Computed values

Formula; Case; Method; Remark; Result
initially bare Si(100), with buckled dimers (p(2×2)), after adsorbing 1.7 F per nm²; 1.18 nm² cell; HSE06//r2SCAN+rVV10; r2SCAN+rVV10 missed its lab check on level shifts; "E_v of the slab relative to E_vac -5.83 eV; conduction band minimum of the slab relative to vacuum -4.93 eV"
a-SiO2 with Si-CH3 species at an areal density of 4.1 nm⁻²; etch step (*O)3Si(CH3) + HF(g) + NH3(g) → (*O)2SiF(CH3) + *OH + NH3(g) (HF breaking the Si-O back bond, with NH3 as the proton's relay), reaction site: Si, initial bonds to O: 1.61, 1.64 and 1.66 Å, to C: 1.84 Å, bond broken: 1.66 Å, cell area: 1.45 nm²; r2SCAN+rVV10; "may include the release of crowding strain; one patch of a glass that a learned potential made; one site of one small amorphous model"; "slab HOMO energy vs. vacuum after reaction, with any gas-phase product removed -7.09 eV; lowest unoccupied eigenvalue of the reacted slab, referenced to the vacuum level, with no gas-phase products present -1.24 eV; post-reaction outward dipole of the simulation cell minus that of the pre-reaction surface (any gas-phase product excluded) -0.10 e Å"